DFT results

With r²SCAN+rVV10 on rescaled rev-vdW-DF2 geometries, we obtain for a single Sb-for-Ti substitution 4.5 Å deep in the Si-terminated C49-TiSi₂(021) slab (axes a < c < b) (remark: the same calculation in rev-vdW-DF2 missed its lab check on pure metals; the real surface would probably be partly covered by its own adatoms; metastable, as a structure with a displaced host atom lies over 1 eV lower) a substitution energy of Sb for Ti (Sb referenced to gas-phase SbH₃ minus 3/2 H₂, Ti to solid Ti) of 4.68 eV.
With BEEF-vdW on rescaled rev-vdW-DF2 geometries, we obtain for substitutional Hf at the Al site 2.1 Å below the Al/Ru-terminated RuAl(110) surface (remark: the same calculation in rev-vdW-DF2 missed its lab check on pure metals) a substitutional energy of Hf at the Al site (μ_Hf and μ_Al from the pure solids) of -0.42 eV and an impurity segregation energy, E(this site) − E(same site type 4.2 Å deep) of -0.09 eV.